* amorphous InGaZnO4 with a low mass density of 4.75 g cm⁻³, O atom (bonded to 3 In and 1 Zn; 2.71 Å from the defect) at an O vacancy (charge 0; the missing O was bonded to 3 In; nearest metals In at 1.8 Å, In at 1.9 Å, In at 2.3 Å, Ga at 3.2 Å and Zn at 3.6 Å): DFT-r2SCAN (remark: such values missed their lab check; a learned potential made the glass; the sign means little, as η is near 1) ¹⁷O quadrupolar coupling constant C_Q 1.97 MHz, ηQ 0.91